Simulation summary

At the r²SCAN+rVV10 level, a single O adatom on the Rh(100) surface (remark: the program warned about an electronic state) shows a shortest distance to an Rh atom at the most stable adsorption site of 2.12 Å, a height above the topmost atom of the clean surface at the most stable adsorption site of 1.02 Å, a Bader charge in the most favourable adsorption site of -0.86 e and an unsigned Hirshfeld spin moment of the adatom in its ground-state adsorption site of 0.00 μB.